DFT results

At the r2SCAN level, Sn substituting for In in AgZn2InSe4 in P1 (1 in 4) (remark: doubtful: the moment doesn't fit the electron count, so bands are partly filled on this k-mesh) shows a net spin moment of the cell of 0.833 μB and a largest spin moment on one atom of 0.128 μB.
According to PBEsol, ordered Zr0.5Ti0.5N in R-3m has a volume of 11 Å³/atom.
At the r2SCAN+D4 level, AgCu3Br4 in P-43m shows a volume of 24 Å³/atom.
At the HSE06@PBE level, a nanosheet of WSSe in P-3m1 (thickness of 4 layers) shows an ionization potential of 4.6 eV.
At the PBEsol level, ZrMg4GeO8 in I-4 shows a bulk modulus of 96 GPa.
According to LDA, neutral Zr on the Hf site in ordered Hf0.5Zr0.5S2 in P2/m (24-atom supercell, referenced to the pure elements) (remark: doubtful: it includes the strain energy of another functional's geometry) has a formation energy of 0.1 eV.
According to PBEsol, a neutral vacancy on the Br sublattice in ordered KCl0.75Br0.25 in R-3m (+1% equibiaxial strain in (0001) ∥ cubic {111}, supercell size: 32 atoms) has a mean outward shift of the defect site's first shell of neighbours of -0.003 Å and a largest shift of a host atom of 0.005 Å.
According to LDA, the (100) surface plane of Pb2Al2ZrCa in I4mm (slab thickness = 6.4 Å) has a mean distance to the nearest neighbour of 2.930 Å, a distance between the film's outermost nuclei of 4.813 Å and a shortest distance between two atoms of 2.853 Å.
According to AM05, ordered Si0.5Sn0.125Ge0.375 in Pm-3m (remark: doubtful: it includes the strain energy of another functional's geometry) has an energy of mixing from SiSn and SiGe in the Fm-3m structure of 46.37 meV/atom.
According to PBE, Ta3CN2 in Ama2 has a computed band gap of 0.0 eV.
According to PET-MAD-S 1.6 (machine-learned potential), rhombohedral GaF3 has a shear modulus (Hill average) of 48.07 GPa, a Young's modulus (Hill average) of 104.1 GPa, an elastic constant C11 of 89.91 GPa, an elastic constant C12 of -20.66 GPa, an elastic constant C13 of 38.63 GPa and an elastic constant C33 of 144.3 GPa.
According to PBEsol, Zn3SSe2 in P3m1 has a lattice constant a of 3.916 Å and a lattice constant c of 9.603 Å.
According to r2SCAN, the (11-20) surface of ScCuTe2 in P3m1 (4.2 Å film) has a mean distance to the nearest neighbour of 2.617 Å, a distance between the film's outermost nuclei of 2.703 Å and a shortest distance between two atoms of 2.546 Å.
At the PBEsol level, RuCuAg in I4mm shows a formation energy of 0.4 eV/atom.
At the PBE level, Cs2MgTiBr6 in P-3m1 shows a magnetic moment of 0.2 μB/atom.
According to PBEsol, a Pb dopant on an In site (next to 4 Sb) in GaIn2AsSb2 in P3m1 (x_Pb = 8.33%) has a lattice constant a of 4.439 Å, a lattice constant c of 21.67 Å, a mean distance from the doped site to its 4 nearest neighbours of 2.892 Å and a change in volume per atom of 1.100 %.